First-principles data

## aluminum nitride, Hf-vacancy pair (HfAl–VN), spin magnetic moments of 1 and 0 μB in charge states +3 and +2, respectively
DFT-r2SCAN results
remark: the pair isn't bound at some charges; one charge would lose its carrier to a band; this method missed its lab check
charge-state transition level (3+/2+) referenced to the VBM: -0.03 eV
charge-state transition level (3+/2+) under the CBM: 4.93 eV

## silicon, Ge-S pair (GeSi–SSi), spin magnetic moments of 0 and 1 μB in charge states +2 and +1, respectively
HISS results
remark: this method missed its lab check
charge-state transition level (2+/1+) referenced to the VBM: 0.67 eV
charge-state transition level (2+/1+) under the CBM: 0.75 eV

## monoclinic HfO2 in P21/c, In on Hf's site next to interstitial H, net spin 1 μB at charge -1 and 0 μB at charge -2, in a metastable form at charge -2
HISS results
remark: one charge is never the lowest (negative U); the pair isn't bound at some charges; this method missed its lab check
charge-state transition level (1-/2-) referenced to the VBM: 6.55 eV
charge-state transition level (1-/2-) under the CBM: 0.02 eV

## luzonite Ga3AlAs4 in #215, Au at an interstitial site (Au(i)), alloy with ordered site occupancies
DD-RSH-CAM results
remark: a lower state may be missing; spin-orbit coupling matters here, and is left out; less sure for a partly filled d or f shell; this method missed its lab check
charge-state transition level (1+/1-) referenced to the VBM: 1.32 eV
charge-state transition level (1+/1-) under the CBM: 0.57 eV

## an extra Ca atom in silicon-rich hydrogenated amorphous silicon nitride (SiN:H) with 13% H, mean over cells' lowest sites
DD-PBE0 on r2SCAN geometries results
remark: not checked against measurements; the glass is a bond-switching model; a charge between them is left out, as it didn't stay on the guest
charge-state transition level (2+/0) referenced to the VBM: 1.94 eV

## wurtzite ZnO in P63mc, Na on Zn's site next to a vacancy of O, net spin 0 μB at charge +1 and 1 μB at charge 0
DFT-HSE06 results
remark: one charge is never the lowest (negative U)
charge-state transition level (1+/0) referenced to the VBM: 2.37 eV
charge-state transition level (1+/0) under the CBM: 0.17 eV

## extra Mo atom in ordinary-density amorphous SiO2 built by bond switching, most stable site in each amorphous cell, cell-averaged
PBEsol on r2SCAN geometries results
remark: not checked against measurements; the glass is a bond-switching model
charge-state transition level (3+/2+) referenced to the VBM: 0.00 eV
charge-state transition level (2+/1+) referenced to the VBM: 2.36 eV
charge-state transition level (1+/0) referenced to the VBM: 2.92 eV

## beta-silicon nitride, C-C pair (CSi–CSi), net magnetization 0 μB (q = 0), 1 μB (q = -1), metastable geometry for q = -1
HISS results
remark: one charge is never the lowest (negative U); the pair isn't bound at some charges; this method missed its lab check
charge-state transition level (0/1-) referenced to the VBM: 4.22 eV
charge-state transition level (0/1-) under the CBM: 2.40 eV

## silicon carbodiimide nitride in #41, Fe at an interstitial site (Fe(i))
DD-RSH-CAM results
remark: a lower state may be missing; less sure for a partly filled d or f shell; this method missed its lab check
charge-state transition level (2+/1+) referenced to the VBM: 3.78 eV
charge-state transition level (2+/1+) under the CBM: 3.68 eV
charge-state transition level (1+/1-) referenced to the VBM: 4.79 eV
charge-state transition level (1+/1-) under the CBM: 2.66 eV

## corundum (alumina), Hf-Hf pair (HfAl–HfAl), lowest-energy configuration for each charge state
DFT-r2SCAN results
remark: the spin is unsure; not checked against measurements
charge-state transition level (0/1-) referenced to the VBM: 6.21 eV
pressure coefficient of the energy separation from the VBM up to the (0/-1) level: 13 meV/GPa
d(E_C − E_T)/dp, 0/-1 level: 37 meV/GPa

## gallium arsenide, W-for-Ga substitution (WGa), lowest-energy configuration for each charge state
DFT-r2SCAN results
remark: the spin is unsure; one charge would lose its carrier to a band
charge-state transition level (0/1-) referenced to the VBM: 1.07 eV
pressure coefficient of the energy separation from the VBM up to the (0/-1) level: -3 meV/GPa
d(E_C − E_T)/dp, 0/-1 level: 114 meV/GPa

## rutile germanium dioxide in #136, Si-vacancy pair (SiGe–VO), lowest-energy configuration for each charge state
DD-r2SCAN results
remark: not checked against measurements
charge-state transition level (2+/0) referenced to the VBM: 3.38 eV
pressure coefficient of the energy separation from the VBM up to the (+2/0) level: -2 meV/GPa
d(E_C − E_T)/dp, +2/0 level: 54 meV/GPa

## ferroelectric LiTaO3 in R3c, Pb on Ta's site
G₀W₀@r2SCAN + r2SCAN relaxation energies results
remark: spin-orbit coupling matters here, and is left out; a charge may not be stable; the host's gap is unsure; not converged with the cell's size; not checked against measurements
charge-state transition level (1-/3-) referenced to the VBM: 3.85 eV

## HZO in #7, La-for-Hf substitution (LaHf), spin magnetic moments of 2 and 1 μB in charge states +1 and 0, respectively
DFT-HSE06 results
remark: the same atoms are lower as another defect; the host itself traps this carrier about as well
charge-state transition level (1+/0) referenced to the VBM: 0.63 eV
charge-state transition level (1+/0) under the CBM: 4.99 eV

## tetragonal perovskite barium titanate, K at an interstitial site (K(i))
DD-RSH-CAM results
remark: the perfect host is probably unstable at 0 K; a lower state may be missing; this method missed its lab check
charge-state transition level (1+/0) referenced to the VBM: 3.69 eV
charge-state transition level (1+/0) under the CBM: 0.63 eV

## antimonselite (antimony selenide), W-for-Sb substitution (WSb), Wyckoff 4c, CN = 5 (Se), d_avg = 2.84 Å
DFT-HSE06 results
remark: spin-orbit coupling matters here, and is left out; less sure for a partly filled d or f shell; a charge may not be stable
charge-state transition level (1-/2-) referenced to the VBM: 1.28 eV
charge-state transition level (1-/2-) under the CBM: 0.16 eV